First-principles data

We ran evGW0@r2SCAN on Hf2Te3SeCl4 in Cm, #8 and found that its theoretical E_gap is 1.5 eV.
When GaAlN2 in Cm, #8 (under biaxial strain of -1.6% in the (001) plane) is calculated with HSE06@PBE, the theoretical minimum vertical band gap is 4.406 eV.